| Crystal | Space group | System | Functional | Energy per atom referenced to the P-1-ordered phase with 36% unlike pairs [meV per atom] |
|---|---|---|---|---|
| ordered RuPSe₀.₅S₀.₅ | P-1 | P-1 ordering, 64% unlike pairs | PET-OMAD-S (machine-learned potential) | 2.712 |